Q: What does r²SCAN molecular dynamics give for one impact of a neutral 50 eV Ar atom on Si(100)-(2×1), with one Br on each dimer atom (incident at 30° from the normal, on a line that passes 1.79 Å from Br 2.1 Å above the top and 1.40 Å from Si at the top, slab at 0 K, depths below the host's highest atom, negative above it) (remark: one trajectory, not a mean)?
A: The projectile kinetic energy Ek at time 0.8 fs is 50.01 eV, the projectile kinetic energy Ek at time 5 fs is 49.99 eV, the projectile kinetic energy Ek at time 9.2 fs is 49.66 eV, the projectile kinetic energy Ek at time 13.4 fs is 48.16 eV, the projectile kinetic energy Ek at time 17.7 fs is 44.70 eV and the projectile kinetic energy Ek at time 22.2 fs is 42.51 eV.